Calculated properties

HfSb [Cmcm], r2SCAN-optimized geometry with lattice parameters a < b < c by hybrid DFT (HSE06) => average Fermi velocity 3.52 ×10⁵ m/s
amorphous InGaZnO4 of low density (4.75 g/cm³), O atom (bonded to 2 In and 1 Zn; 3.41 Å from the defect) at an O vacancy (charge +2; the missing O was bonded to 2 In and 1 Ga; nearest metals In at 2.2 Å, Ga at 2.3 Å, Zn at 2.8 Å and In at 3.3 Å) by LAK on r2SCAN geometries (remark: such values missed their lab check; a learned potential made the glass; includes a lasting rearrangement of the glass) => ¹⁷O quadrupolar coupling constant C_Q 3.94 MHz
amorphous W36Si14N50 with one W atom replaced by Mo, sample mean, one value per site by DFT (r2SCAN) (remark: not checked against measurements; a learned potential made the glass) => substitution energy relative to bulk Mo and bulk W -0.34 eV
substitutional N on the O site in amorphous In-Zn-O (In:Zn = 1:5), O site, originally CN = 4 with r(O–Zn) = 1.96, 1.99, 2.01, 2.09 Å by hybrid DFT (HSE06) (remark: a learned potential made the glass; not checked against measurements, and a related check on crystals missed; the RPA puts such levels lower in energy; one site in one model) => Ec − ε(+/-) 0.54 eV
ZrSi2 (zirconium disilicide) [Cmcm], no deviation from stoichiometry by RPBE + transition-state theory with r2SCAN vibrations (remark: the same calculation in r2SCAN missed its lab check on diffusion in compounds; a lower path may exist) => local Arrhenius slope at 300 °C, as an activation energy, of the net-transport (not tracer) diffusivity of Si in the b direction 2.53 eV, lg D of Si parallel to b at 100 °C, mass-transport diffusivity rather than tracer diffusivity, D in cm² s⁻¹ -34.6, lg D of Si parallel to b at 300 °C, mass-transport diffusivity rather than tracer diffusivity, D in cm² s⁻¹ -22.7, lg D of Si parallel to b at 400 °C, mass-transport diffusivity rather than tracer diffusivity, D in cm² s⁻¹ -19.3
amorphous Si3N4 with 4.3 NH2 and 4.3 NH per nm², (cyclopentadienyl)trimethoxohafnium adsorbed on a full inhibitor layer of acetic acid (bound by AcOH + NH2* → C2H3O2* + NH3; 4.3 per nm²), 1.16 nm² cell, gas at 10 Pa by transition-state theory on HSE06-D3(BJ)//r2SCAN+rVV10 (remark: not checked against measurements; one patch of a glass that a learned potential made; the slab has a lower form; with estimated vibrations) => lg θeq for molecular adsorption at 250 °C, with no reactions considered -13.5
initially bare GaN(10-10), after adsorbing 4.1 HF per nm², 0.99 nm² cell by r2SCAN+rVV10 (remark: from a provisional projection) => mean H-N ICOHP for added H bonded to 1 N -8.72 eV, ICOBI-derived mean bond order of H–N bonds formed by added H having 1 N in the first coordination shell 0.84
wurtzite AlN [P63mc], H on N's site, charge -1, 1 unpaired electron, H relaxed off the site, like an interstitial beside a vacancy by DFT (r2SCAN) => minimum principal value of the onsite force-constant tensor Φii of the hydrogen atom 3.6 eV/Å², H self-force constant in the principal direction of intermediate stiffness 4.3 eV/Å², maximum principal value of the onsite force-constant tensor Φii of the hydrogen atom 8.4 eV/Å²
interstitial H in amorphous In-Ga-Zn oxide (In:Ga:Zn = 3:1:2), charge +1, as a hydroxyl whose O is bonded to Zn at 2.01 Å, In at 2.18 Å, In at 2.36 Å, with the next O 2.26 Å from H by DFT (r2SCAN) (remark: a learned potential made the glass; this method's wavenumbers just missed their lab check) => harmonic O-H stretching frequency 3718 cm-1, O-H bond length 0.967 angstrom, net Bader charge of H 0.57 e
AlN (wurtzite), Mg content 25% and Sn content 25% of cation sites, cell and ions relaxed to zero stress, single Al24Mg12Sn12N48 SQS cell by DFT (LDA) (remark: the same calculation in HSE06 missed its lab check) => calculated bandgap energy (counting any defect levels) 1.00 eV
formation of iPr-amd* and BH2* from BH2N(C(CH3)(NCH(CH3)2))(CH(CH3)2)* on the (0001) surface of cobalt, iPr-amd: N,N'-diisopropylacetamidinate by harmonic transition-state theory on rev-vdW-DF2 (remark: this method missed its lab check on barriers) => decadic logarithm of the forward rate coefficient in s⁻¹ at 200 °C 3.2, decadic logarithm of the forward rate coefficient in s⁻¹ at 300 °C 5.0, decadic logarithm of the forward rate coefficient in s⁻¹ at 400 °C 6.3, log10 of the reverse rate constant in s⁻¹ at 300 °C, per site at unit coverages 9.8, log₁₀ of the surface reaction probability per collision from the gas phase at 300 °C 0.0
amorphous In-Ga-Zn oxide (In:Ga:Zn = 1:1:2), In atom (neighbours O at 2.05, 2.14, 2.19, 2.22, 2.25 and 2.36 Å; nearest metal Zn at 3.01 Å; 2.95 Å from the defect) at interstitial H (charge +1; as a hydroxyl; nearest metals Zn at 2.4 Å, Zn at 2.6 Å, Zn at 2.9 Å, In at 2.9 Å and In at 3.4 Å) by DFT (r2SCAN) (remark: not checked against measurements; a learned potential made the glass; without the cell's charged background, about 0.2 eV higher per unit of positive charge; with the core hole its sign may differ) => initial-state In 1s binding energy relative to the average for indium in the defect-free film 0.22 eV, initial-state chemical shift of the In 1s XPS binding energy from the same atom's defect-free value 0.47 eV
gaseous CH2, name: methylene by B2GP-PLYP-D3(BJ)//ωB97X-D3(BJ) (remark: the singlet is spin-contaminated, so the true gap may differ much) => Eel(S = 0) − Eel(S = 1) 0.32 eV
alpha-molybdenum disilicide, substitutional zinc impurity at the molybdenum site by DFT (r2SCAN) (remark: not checked against measurements) => lowest eigenvalue of the elastic dipole tensor (positive for lattice expansion) -0.8 eV, intermediate eigenvalue of the elastic dipole tensor (positive for lattice expansion) 6.7 eV, largest principal value of the elastic dipole tensor (positive for lattice expansion) 6.7 eV
Sc + Xe system (two neutral atoms in free space), lowest potential curve found, separated-atom asymptote set to zero by scalar-relativistic ωB97M-V (remark: not checked against measurements) => energy relative to the separated atoms at R = 3.25 Å 0.208 eV, energy relative to the separated atoms at R = 3.5 Å 0.106 eV, energy relative to the separated atoms at R = 3.75 Å 0.042 eV
gas-phase reaction Ta(CH3)3Cl2 → Ta(CH2)(CH3)Cl2 + CH4 by transition-state theory on ωB97M(2)//PBE0-D3(BJ) with Lindemann falloff (remark: the same calculation in ωB97M-V missed its lab check on main-group rates) => log10 of the first-order rate constant in s⁻¹ at 300 °C under 100 Pa of N2 -0.9
free-standing ZrO2 slab (parent phase: tetragonal P42/nmc, orientation: (110), cation layers: 6), orientation given for a 3.6 × 3.6 × 5.2 Å bulk cell, each surface carrying 1 adsorbed H2O per 26 Å² by r2SCAN+rVV10 (remark: this method missed its lab check; it may have no barrier to the lower form; only metastable) => surface formation energy (mean of both faces, relative to the crystal and free H2O at 0 K) 0.94 J m⁻², ΔE_ads per H2O vs. the bare slab (exothermic if negative) -1.982 eV
H-passivated Si(100)-2×1 with each dimer atom bonded to one H, reaction Si-H* + Ru(PhEt)(Et-chd) → Si-Ru(Et-chd)(PhEt·H)* (Ru(PhEt)(Et-chd) = (1-ethyl-1,4-cyclohexadiene)(ethylbenzene)ruthenium), in-plane cell area 1.18 nm², pressure of the gas 10 Pa by transition-state theory on r2SCAN+rVV10 (remark: this method missed its lab check on sticking probabilities; a higher saddle may lie on the way; a lower path may exist; crowded by its periodic images; with estimated vibrations) => log10 of the prefactor of the reaction from the adsorbed state in s⁻¹ at 250 °C 10.5, base-10 logarithm of the unimolecular rate constant from the adsorbed state in s⁻¹ at 250 °C -0.5
clean Ge(001)-(2×1) surface, reaction SiH3Cl(g) → SiH3* + Cl* (dissociative adsorption; the two halves go to facing atoms of two dimer rows) at whichever two nearby dimer atoms give the lowest path (bare Ge and bare Ge), cell cross-section 2.56 nm² parallel to the surface by rev-vdW-DF2//r2SCAN+rVV10 (remark: not checked against measurements) => adsorption energy before reaction (negative if bound) -0.40 eV, product energy referenced to the separated reactants -0.93 eV, E_rxn at the most stable site found (product vs. separated reactants) -1.20 eV
dissociation of [Ru(NH3)3(H2O)3]³⁺ into [Ru(NH3)3(OH)(H2O)2]²⁺ and H⁺ in water by ωB97M-V/C-PCM//B3LYP-D4 with no outer waters and a literature proton hydration energy (remark: the same calculation in ωB97M-V/SMD missed its lab check) => ionisation constant pKa at 25 °C -8.7
clean (110) facet of Mo, full inhibitor layer of pentanenitrile (bound by BuCN → C5H8N* + ½ H2), 1.54 nm² periodic slab, molecular surface concentration 2.6 nm⁻² by RPBE//r2SCAN+rVV10 (remark: r2SCAN+rVV10 missed its lab check on layers' densities and losses) => mean reaction energy, ΔE_rxn, per molecule -0.89 eV, ΔE_rxn for re-adsorbing the most weakly bound molecule -0.20 eV
cleavage of the Si–Ge bond by HF in water for the SiH(OH)2-GeH3 cluster model of SiGe, explicit solvation by 3 further H2O, 1 mol dm⁻³ etchant, by an associative mechanism by LC-ωPBE-D3(BJ)/SMD//B3LYP-D4 (remark: this method missed its lab check; in ωB97M-V/SMD it lies below a neighboring minimum, so is no barrier from that side) => ΔG(TS3, H transfer) vs. separated reactants at 25 °C 46.6 kJ mol⁻¹
one Cs atom on free-standing monolayer 1H-MoS2 with two S vacancies, one in each face and as close as they can be by HSE06+rVV10 on r2SCAN+rVV10 geometries (remark: the same calculation in r2SCAN+rVV10 missed its lab check) => E_ads at the most favorable site, referenced to the isolated atom, positive for binding 3.34 eV, transition-state energy for penetration relative to the free atom 4.23 eV, ΔE at the most stable site, relative to an adatom on the defect-free sheet -1.16 eV, energy change from an adatom on the pristine sheet to the transition state for crossing the sheet 6.41 eV
TiSi2 [Fddd], interstitial Li by optB86b-vdW on r2SCAN geometries (remark: not checked against measurements) => heat of solution of Li from bulk lithium 2.33 eV